crystal & symmetry & method & remark & enthalpy of formation [eV/atom] \\
\hline
Al3Ba3Si2GeH3 & R3, No. 146 & DFT-PBE & - & -0.48 \\
Ru4YLaSi4 & Cmmm, No. 65 & optB88-vdW & doubtful: it includes the strain energy of another functional's geometry & -0.78 \\
Nb2TaTiN4 & P4mm, No. 99 & r2SCAN+SOC & doubtful: it includes the strain energy of another functional's geometry & -1.31 \\
ZrMoNb2N4 & P-6m2 & DFT-r2SCAN & - & -1.15 \\